DFT results

crystal & space group & functional & result \\
\hline
orthorhombic InPt$_{9}$La$_{2}$ & Cmmm, no. 65 & r2SCAN & La 5d electron count per atom (filled states) 2.0; E$_{F}$-referenced center of mass of the occupied La 5d partial DOS -3.27 eV; La 4f electron count per atom (filled states) 0.2; E$_{F}$-referenced center of mass of the occupied La 4f partial DOS -2.20 eV; Pt 5d electron count per atom (filled states) 9.0; E$_{F}$-referenced center of mass of the occupied Pt 5d partial DOS -3.21 eV \\
orthorhombic NdPrLa$_{2}$O$_{4}$Se$_{3}$ & Amm2, no. 38 & r2SCAN & Nd 5d electron count per atom (filled states) 1.4; neodymium 5d band centre (filled states only, valence band top at zero) -3.06 eV; O 2p electron count per atom (filled states) 4.8; oxygen 2p band centre (filled states only, valence band top at zero) -2.90 eV; Se 4p electron count per atom (filled states) 4.5; selenium 4p band centre (filled states only, valence band top at zero) -2.01 eV \\
tetragonal InNi$_{6}$Mn & P4/mmm, no. 123 & r2SCAN & In 5p electron count per atom (filled states) 2.6; E$_{F}$-referenced center of mass of the occupied In 5p partial DOS -4.08 eV \\
tetragonal Ni$_{5}$SbTe$_{2}$ & I4/mmm, no. 139 & r2SCAN+rVV10 & Te 5s electron count per atom (filled states) 1.8; E$_{F}$-referenced center of mass of the occupied Te 5s partial DOS -12.01 eV; Te 5p electron count per atom (filled states) 4.3; E$_{F}$-referenced center of mass of the occupied Te 5p partial DOS -3.80 eV \\
orthorhombic Ga$_{3}$Ni$_{5}$La$_{2}$ & Ibam, no. 72 & r2SCAN & Ga 4s electron count per atom (filled states) 1.2; E$_{F}$-referenced center of mass of the occupied Ga 4s partial DOS -6.83 eV; Ga 4p electron count per atom (filled states) 2.4; E$_{F}$-referenced center of mass of the occupied Ga 4p partial DOS -2.93 eV \\
monoclinic Sc$_{6}$GeP$_{2}$S$_{3}$ & C2/m, no. 12 & r2SCAN & P 3p electron count per atom (filled states) 4.1; E$_{F}$-referenced center of mass of the occupied P 3p partial DOS -3.47 eV; S 3p electron count per atom (filled states) 4.8; E$_{F}$-referenced center of mass of the occupied S 3p partial DOS -5.11 eV \\
monoclinic PaLa$_{2}$Rb$_{3}$Se$_{6}$ & C2/m, no. 12 & r2SCAN+rVV10 & Pa 5f electron count per atom (filled states) 1.9; E$_{F}$-referenced center of mass of the occupied Pa 5f partial DOS -1.11 eV; Se 4p electron count per atom (filled states) 4.8; E$_{F}$-referenced center of mass of the occupied Se 4p partial DOS -3.79 eV \\
AcThTe6 & Amm2 & r2SCAN+rVV10 & Te 5s electron count per atom (filled states) 1.8; E$_{F}$-referenced center of mass of the occupied Te 5s partial DOS -11.32 eV; Te 5p electron count per atom (filled states) 4.2; E$_{F}$-referenced center of mass of the occupied Te 5p partial DOS -2.99 eV \\